ZrTiGe in P-62m, (10-10) surface, 12.2 Å film by DFT (PBEsol) -> surface energy per unit area 2.39 J/m2
Na3Ba2CaSb2Bi in Amm2 by DFT (PBEsol) -> CBM effective mass 0.31 m_e
Ni$_7$Ti$_4$Ge$_6$ in #229, Co substitutional on Ni (CoNi) (6-fold site), 1 out of 14 by SevenNet-0 (machine-learned potential) -> substitutional energy 0.12 eV
B2 RuTi in #221, Al substitutional on Ru (AlRu), 1 out of 16 by optB88-vdW -> near-Fermi-level density of states (DOS, window half-width ≈ 0.4 eV) 0.402 states/eV per atom
SnSrS$_2$ (100) in #31, slab thickness = 4.1 Å by WC -> E$_{vac}$ − E$_{CBM}$ 2.52 eV
ScSbTe in Pnma, (010) surface, 6.1 Å film by DFT (r2SCAN) -> near-Fermi-level density of states (DOS, window half-width ≈ 0.2 eV) 0.573 states/eV per atom
γ-Mg$_2$GeO$_4$ by hybrid DFT (HSE06) -> CBM effective mass 0.35 m_e
Hf$_2$ScSi$_2$ in #127 by MACE-MPA-0 (machine-learned potential) -> ΔH$_f$ -0.77 eV/atom
ZnCu$_2$I$_4$ (101) in #121, slab thickness = 10.6 Å by hybrid DFT (HSE06) -> ionisation energy 6.23 eV
ZnSr$_4$Ba (101) in #123, slab thickness = 11.6 Å by hybrid DFT (HSE06) -> calculated E$_g$ 0.00 eV
CaCoC2O6 in R-3, N substituting for O, 1 in 24 by DFT (PBEsol) -> net spin magnetic moment per cell 13 Bohr magnetons, maximum spin magnetic moment on a single atom 2.611 Bohr magnetons
AgPdSc$_2$ in #123, neutral Ag vacancy defect (VAg), 32-site supercell, all Δμ = 0 relative to the elemental phases by r2SCAN+D3(BJ)-ATM -> formation enthalpy 1.39 eV
InYO$_3$ in #62, Hg substitutional on In (HgIn), 1 out of 8 by r2SCAN+D3(BJ) -> substitutional energy 5.15 eV
C54 TiSi$_2$, Lu substitutional on Ti (LuTi), 1 out of 12 by DFT (PBEsol) -> near-Fermi-level density of states (DOS, window half-width ≈ 0.4 eV) 0.390 states/eV per atom
Pb5SnTe6 in C2/m by DFT (r2SCAN) -> atomic volume 34.5 Å³/atom
WTaN$_2$ (110) in #36, slab thickness = 8.1 Å by r2SCAN+SOC -> near-Fermi-level density of states (DOS, window half-width ≈ 0.2 eV) 0.351 states/eV per atom
Mg3Ga, (111) film, about 12 Å thick, with Al for the outermost Ga by SCAN+rVV10 -> workfunction 3.82 eV
GaZn$_3$Sr$_4$ in #25 by r2SCAN+SOC -> near-Fermi-level density of states (DOS, window half-width ≈ 0.4 eV) 0.761 states/eV per atom
GaInF$_6$ (11-20) in #148, slab thickness = 7.8 Å by PET-MAD-S 1.6 (machine-learned potential) -> surface energy per unit area 0.84 J/m2
ZnNiRuHf in #47 by DFT (LDA) -> near-Fermi-level density of states (DOS, window half-width ≈ 0.4 eV) 0.269 states/eV per atom
Co$_2$Zr$_2$HfSc$_2$ in #1 by PET-OMat-S (machine-learned potential) -> polycrystalline transverse sound velocity 2.116 km s⁻¹, elastic-constant Debye temperature T$_D$ 262.9 K
GaCo$_4$Sc$_5$ (101) in #123, slab thickness = 9.2 Å by DFT (PBEsol) -> near-Fermi-level density of states (DOS, window half-width ≈ 0.2 eV) 0.707 states/eV per atom, maximum spin magnetic moment on a single atom 0.973 Bohr magnetons
CoTeBr in #59, neutral Br-on-Te antisite defect (BrTe), 24-site supercell, all Δμ = 0 relative to the elemental phases by BEEF-vdW (remark: doubtful: it includes the strain energy of another functional's geometry) -> formation enthalpy 0.06 eV
IrRh in P4/mmm, neutral Rh vacancy, 32-atom cell by DFT (r2SCAN) -> mean outward NN displacement Δr around the defect -0.030 Å, displacement d$_{max}$ of the most displaced host atom 0.034 Å